First-principles data

HfSiO4 (I41/amd), Cu on Hf's site, charge -1, spin 1, about C2v symmetry, nucleus: Cu with 6 O at 1.99 to 2.18 Å, part of the defect and with the most spin; PBEsol on HSE06 geometries (remark: transition-metal guests' couplings missed their lab check; much of the isotropic part may be the PAW potential's error; the orbital term is left out, and may be large); Fermi contact contribution to the ⁶³Cu hyperfine coupling: -158 MHz
alpha-quartz O<sub>2</sub>Si (#154), complex formed by a substitutional hafnium impurity at the silicon site and copper at an interstitial site (Hf<sub>Si</sub>–Cu<sub>i</sub>), charge +2, spin 1/2, about C1 symmetry, nucleus: Cu with 4 O at 1.89 to 2.24 Å, part of the defect and with the most spin; r²SCAN on HSE06 geometries (remark: transition-metal guests' couplings missed their lab check; much of the isotropic part may be the PAW potential's error; the orbital term is left out, and may be large); Fermi contact contribution to the ⁶³Cu hyperfine coupling: 36.0 MHz
periclase (MgO), substitutional copper impurity at the magnesium site (Cu<sub>Mg</sub>), charge +1, spin 1, about Oh symmetry, nucleus: Cu with 6 O at 2.03 Å, part of the defect and with the most spin; PBEsol on HSE06 geometries (remark: transition-metal guests' couplings missed their lab check; much of the isotropic part may be the PAW potential's error; the orbital term is left out, and may be large); Fermi contact contribution to the ⁶³Cu hyperfine coupling: -183 MHz